According to r2SCAN+rVV10, the C26H36Cd2N2S6 (-111) surface in P-1 (outermost layer H (out of HS), subsurface H, C (out of CH), a half layer of H, H (out of CH), H2S, C, S (out of HS) and CdNH2, from the bulk band edges) has an E_vac − E_CBM of 1.9 eV.
According to r2SCAN, the (001) surface of yttrium ruthenium oxide YRuO4 in P21/c (outermost layer RuO, subsurface O, from the bulk band edges) has an E_vac − E_CBM of 5.2 eV.
At the HSE06 level, the NiSnTeO6 (0001) surface in P-31c (outermost layer a half layer of Sn, subsurface 3 O, from the bulk band edges) shows an E_vac − E_CBM of 5.7 eV.
According to r2SCAN+rVV10, the (120) surface of SnO in Pmn21 (ending in O over Sn, from the bulk band edges) has an E_vac − E_CBM of 3.4 eV. Experiment gives SnO (P4/nmm) an electron affinity of 3.8 eV (printed film about 4 nm thick, UPS).
According to r2SCAN, the (110) surface of copper indium gallium sulfide Cu2InGaS4 in I-4 (outermost layer CuInS2, subsurface S, from the bulk band edges) has an E_vac − E_CBM of 4.4 eV.
According to r2SCAN, the (010) surface of lithium lanthanum iridium oxide LiLa2IrO6 in P21/c (outermost layer O, subsurface O, from the bulk band edges) has an E_vac − E_CBM of 4.7 eV.
According to r2SCAN+rVV10, the (210) surface of NaPrTe2 in Fd-3m (ending in NaPrTe2 over NaPrTe2, from the bulk band edges) (remark: 4f levels left out) has an E_vac − E_CBM of 3.7 eV.
At the HSE06 level, the NaTb(SO4)2·H2O (10-10) surface in P3121 (outermost layer a half layer of H, subsurface a half layer of H, O (out of OH) and O, from the bulk band edges) (remark: 4f levels left out) shows an E_vac − E_CBM of 0.3 eV.
According to HSE06, the (20-1) surface of ZnSiAsP in Cc (ending in SiAs over ZnP, from the bulk band edges) has an E_vac − E_CBM of 3.9 eV.
At the r2SCAN+rVV10 level, the C10H12Br4N2Pb (010) surface in C2/m (outermost layer 2 H, subsurface 2 C, C2H2, 2 C and N2H2Br2, from the bulk band edges) shows an E_vac − E_CBM of 3.3 eV.
According to r2SCAN+rVV10, the Sb2F7 (011) surface in P21/m (outermost layer a half layer of F, subsurface a half layer of F and F, from the bulk band edges) has an E_vac − E_CBM of 4.2 eV.
According to r2SCAN+rVV10, the (10-11) surface of Eu3As2S8 in R-3c (ending in S over As, from the bulk band edges) has an E_vac − E_CBM of 4.5 eV.
At the r2SCAN level, the (11-26) surface of scandium sulfide Sc2S3 in R-3 (outermost layer 2 S, subsurface ScS, from the bulk band edges) shows an E_vac − E_CBM of 4.1 eV.
According to HSE06, the rock-salt NaH (110) surface (outermost layer NaH, subsurface NaH, from the bulk band edges) has an E_vac − E_CBM of 0.2 eV.
According to r2SCAN, the Cu2ZnGeTeS3 (20-1) surface in Cm (outermost layer Zn, subsurface 2 S, from the bulk band edges) has an E_vac − E_CBM of 5.0 eV.
According to r2SCAN, the (001) surface of barium magnesium fluoride BaMgF4 in Cmcm (outermost layer a half layer of F, subsurface BaMgF, from the bulk band edges) has an E_vac − E_CBM of 0.5 eV.